First-principles data

RPBE predicts that diffusion of the pair of substitutional Zn and a vacancy on Al sites along the Σ3 (112)[1-10] symmetric tilt grain boundary in L12 Al3Sc (remark: not checked against measurements) has an E_segr vs the same defect in bulk Al3Sc (<0 = bound) of -0.22 eV.